Rh<sub>4</sub>AgLi [Pmmm, orthorhombic] by DFT (r2SCAN) -> longest distance from Li to its first shell of neighbours 2.722 Å
Li2PbGeS3Se [Cm], +1% biaxial strain in the (010) plane by DFT (r2SCAN) -> longest distance from Li to its first shell of neighbours 2.586 Å, strain normal to the (010) plane -0.686 %
LiSb3O4Cl2 [Amm2], +2% biaxial strain in the (100) plane by hybrid DFT (HSE06) -> longest distance from Li to its first shell of neighbours 2.071 Å, strain normal to the (100) plane -0.264 %
Li<sub>2</sub>H<sub>4</sub>O<sub>2</sub>BrI [Pmm2, orthorhombic], uniaxial strain ∥ [001]: -1% by DFT (r2SCAN) -> longest distance from Li to its first shell of neighbours 2.046 Å, mean transverse strain 0.321 %
LiO<sub>8</sub> [Cm, monoclinic], pressurized to 3 GPa by DFT (r2SCAN) (remark: doubtful: two programs disagree under PBEsol) -> longest distance from Li to its first shell of neighbours 2.162 Å
CaAuLi [Imm2, orthorhombic] by DFT (r2SCAN) -> longest distance from Li to its first shell of neighbours 3.336 Å
Li<sub>4</sub>CuNBrCl [Imm2, orthorhombic], +1% (010) biaxial strain by DFT (r2SCAN) -> longest distance from Li to its first shell of neighbours 1.995 Å, strain normal to the (010) plane -0.651 %